First-principles data

TiN was studied in phonons alone in r²SCAN, at 300 K, where its electronic mean free path ℓ at T = 300 K calculated with r²SCAN equals 3.8 nm.
Within phonons alone in r²SCAN, at 300 K, Hf4C3N [R-3m] is found to have an electronic mean free path ℓ at T = 300 K calculated with r²SCAN of 16.0 nm.